Calculated properties

Formula	Case	Method	Remark	Energy of the unreacted molecule adjacent to the bond vs. the isolated molecule and guest-free glass [eV]
amorphous organosilicate dielectric (SiCOH) averaging 0.33 methyl groups per silicon atom (simulated as Si30C10O55H30)	reaction Si-CH3 + H2S → Si-SH + CH4 of one molecule with one Si-CH3 bond, attack on Si bonded to 3 O and 1 C, cleaving one typical 1.84 Å bond to C that carries 3 H and 1 Si, at 107°, 113° and 114° to that bond	r2SCAN on r2SCAN+rVV10 geometries	not checked against measurements; the glass is a bond-switching model	-0.19